Formula; Space group; Functional; Remark; Mixing enthalpy with respect to P4/mmm WOs2Ga and P4/mmm WOs2Sn [meV atom⁻¹]
SnGaOs4W2; P4/mmm; r²SCAN-L; doubtful: it includes the strain energy of another functional's geometry; 19.18